Computed values

* Ni6BC2 (space group P-62m): LDA D(E) averaged from about 0.2 eV below to about 0.2 eV above EF 0.455 states/eV per atom